When interstitial Cl in cubic La2O3 (space group Ia-3) is calculated with HSE, the distance from the Cl atom to its nearest neighbour, O (charge +1) is 1.89 Å.